- F6 Mn1 (R-3, no. 148): DFT (r2SCAN) magnetic moment 0.14 μ_B/atom
- Ga1 Mn1 Ni1 Pt1 (F-43m, no. 216): DFT-LDA magnetic moment 0.99 μ_B/atom
- Pb3Mn5S8 (P3m1): DFT (PBEsol) (remark: not the ground state) magnetic moment 1.50 μ_B/atom
- Co3 Hg1 Zn2 Zr3 (Amm2, no. 38), Amm2 configuration, 50% heteroatomic pairs: DFT (PBEsol) magnetic moment 0.04 μ_B/atom
- Sr2CuSeO6 (I4/m): DFT (PBEsol) magnetic moment 0.10 μ_B/atom
- Mn3PdNi4 (Pmm2): hybrid DFT (HSE06) (remark: not the ground state) magnetic moment 1.85 μ_B/atom
- VSnPt2S8 (P3m1): r2SCAN+rVV10 magnetic moment 0.09 μ_B/atom
- Fe1 Ge1 Pb1 (P4$_{2}$/mcm, no. 132): DFT (r2SCAN) magnetic moment 0.88 μ_B/atom
- S3 Se1 Ti1 V1 (Pm, no. 6): rVV10 magnetic moment 0.17 μ_B/atom
- B1 Ge2 Mn6 (P-62m, no. 189): DFT (r2SCAN) magnetic moment 2.09 μ_B/atom
- Au7 Co1 (Fm-3m, no. 225): hybrid DFT (HSE06) (remark: not the ground state; doubtful) magnetic moment 0.26 μ_B/atom
- Fe4 Nb1 Rh1 (F-43m, no. 216), up-up-down-down antiferromagnetic order: WC magnetic moment 0.00 μ_B/atom
- Cl1 Cs2 F5 Na1 V1 (I4mm, no. 107), spin-polarized, FM: DFT (r2SCAN) magnetic moment 0.20 μ_B/atom
- Ir1 Mn2 O4 (Imma, no. 74), Imma configuration, 46% heteroatomic pairs: DFT (r2SCAN) (remark: not the ground state) magnetic moment 1.29 μ_B/atom
- Cu1 Fe1 O3 S1 Sr2 (P4/nmm, no. 129): hybrid DFT (HSE06) magnetic moment 0.62 μ_B/atom
- Au1 Ca1 Cr4 (P2$_{1}$/m, no. 11): DFT (PBE) magnetic moment 0.00 μ_B/atom
- V2AlB2 (Cmmm): DFT (r2SCAN) magnetic moment 0.41 μ_B/atom
- Ag2 Co1 Si1 Te4 (I-42m, no. 121), (001) in-plane biaxial strain of +1.6%: hybrid DFT (HSE06) magnetic moment 0.37 μ_B/atom
- Co1 F6 Sc1 (R-3, no. 148), constrained to the TlCoF$_{6}$ lattice: hybrid DFT (HSE06) magnetic moment 0.50 μ_B/atom
- Fe2 Mn1 Nb3 (P4/mmm, no. 123): AM05 (remark: doubtful) magnetic moment 0.28 μ_B/atom
- Co4 Eu1 P3 (P4/mmm, no. 123): DFT (PBEsol) magnetic moment 0.86 μ_B/atom
- Ni7Al (Fm-3m): revTPSS magnetic moment 0.39 μ_B/atom
- Mn2GeCl6 (C2/m), on the lattice of Mn2GeBr6: HISS magnetic moment 1.11 μ_B/atom
- CrCu3 (I4/mmm), on the lattice of CrAl3: mBEEF magnetic moment 0.00 μ_B/atom